Computed values

formula; symmetry; theory; remark; magnetic moment [μB per atom]
BaGe2; #212; GGA-PBEsol; -; 0.00
Mg4Ga2N; #141; r2SCAN meta-GGA; -; 0.00
MgTe2; #164; rev-vdW-DF2; -; 0.00
W2OsRh3; Pmn21; r2SCAN meta-GGA; -; 0.00
Tb6Zr6N11; P-31m; r2SCAN meta-GGA; 4f moments left out; 0.00
ordered Ga0.5Al0.5GeTe0.25Se0.75; #160; r²SCAN+rVV10; -; 0.00
ZnInSbTe; #31; r2SCAN meta-GGA; -; 0.00
Ti12NiAl6Si17; Amm2; GGA-PBEsol; -; 0.00
Na2NiGa6Al20O41; #8; r2SCAN meta-GGA; -; 0.00
Hf2Ni3Pd3; #194; r2SCAN meta-GGA; -; 0.00
In4Se3; #58; r²SCAN+rVV10; -; 0.00
LiV3O4; #65; r2SCAN meta-GGA; -; 0.00
Ag2S; P212121; r2SCAN meta-GGA; -; 0.00
ordered Zr1.5Ti0.5In2Si3Te; #6; r²SCAN+rVV10; -; 0.00
La4GeV3O16; #21; r²SCAN+U; the magnetic order is undecided; 0.04
IrWO6; #14; r2SCAN meta-GGA; -; 0.00
Tm2ZrNi2; #58; r2SCAN meta-GGA; 4f moments left out; 0.00
TmRh2P2; I4/mmm; r2SCAN meta-GGA; 4f moments left out; 0.00
Si5O4N4; #26; r2SCAN meta-GGA; -; 0.00
SrLaAsTe; #160; r²SCAN+rVV10; -; 0.00
Li2NbNi9Cu2Sb4; I4/mmm; r2SCAN meta-GGA; -; 0.00
Nb12BeAl4BC6; #174; r2SCAN meta-GGA; -; 0.00
PbCu16Zn8Si7Te32; P-42m; HSEsol; -; 0.00
VNiPt; Imm2; r2SCAN meta-GGA; -; 0.00